First-principles data

r2SCAN predicts that SrMg₃SnN₄ (strontium magnesium tin nitride) (Cm, No. 8) has a computed electronic band gap of 1.4 eV.